DFT results

r²SCAN run on Ni3SiC (Pm-3m) finished: Ni d-band centre (occupied states only) = -2.79 eV